DFT results

crystal & symmetry & case & functional & remark & net spin magnetic moment per cell [Bohr magnetons] & maximum atom-resolved spin moment [Bohr magnetons] \\
\hline
CaCu3O4 & Cmmm & Sb substituting for Ca, 1 in 4 & r2SCAN+D3(BJ) & doubtful: the moment doesn't fit the electron count, so bands are partly filled on this k-mesh & 3.8 & 0.543 \\